bare silicon (001) wafer surface, 2×1 reconstructed, reaction GeH2(g) → GeH2* (addition to dangling bonds; the Ge atom bridges the two sites) at neighbouring atoms of two dimers in one row (bare Si and bare Si), surface cell area 2.36 nm² | RPBE//r2SCAN+rVV10 (remark: not checked against measurements; one of the step's bonds has already formed) | adsorption energy before reaction (negative if bound): -2.27 eV